DFT results

| Crystal | System | Theory | Result |
|---|---|---|---|
| the second intermediate in the aqueous cleavage of the In-As bond of In(OH)2(H2O)-AsH2 (a cluster model of InAs) by HCl | 3 further explicit waters, etchant at 1 mol/L, its parts already together, a path on which the metal first binds the new group; at this point: with the bond whole and a new group other than water on the metal | B3LYP-D4/C-PCM | distance between the central In and the leaving As 2.797 Å; internuclear separation R(In–Cl) of the new bond 2.448 Å; new bond–leaving group bond angle 96 deg |
| second intermediate in In–As bond cleavage of In(OH)$_2$(H$_2$O)-AsH$_2$ (InAs cluster model) by H$_2$SO$_4$ in water | 3 further explicit waters, etchant at 1 mol/L, its parts already together, a path on which the metal first binds the new group; at this point: with the bond whole and a new group other than water on the metal | B3LYP-D4/C-PCM | distance between the central In and the leaving As 2.696 Å |
| the third intermediate in the aqueous cleavage of the In-As bond of In(OH)2(H2O)-AsH2 (a cluster model of InAs) by water (helped by NH3) | 3 further explicit waters, etchant at 1 mol/L, a path on which the metal first binds the new group; at this point: with the bond whole and no new group other than water on the metal | B3LYP-D4/C-PCM | distance between the central In and the leaving As 3.078 Å |
| intermediate in the aqueous cleavage of the In-As bond of In(OH)2(H2O)-AsH2 (a cluster model of InAs) by acid hydrolysis with H3O⁺ | 3 further explicit waters, etchant at 1 mol/L, hydrolysis; at this point: with the bond whole and no new group other than water on the metal | B3LYP-D4/C-PCM | distance between the central In and the leaving As 2.645 Å |
| the third transition state in the aqueous cleavage of the In-As bond of In(OH)2(H2O)-AsH2 (a cluster model of InAs) by HCl | 3 further explicit waters, etchant at 1 mol/L, its parts already together, a path on which the metal first binds the new group; at this point: In-As breaks | B3LYP-D4/C-PCM | distance between the central In and the leaving As 3.450 Å; imaginary frequency magnitude 56 cm-1 |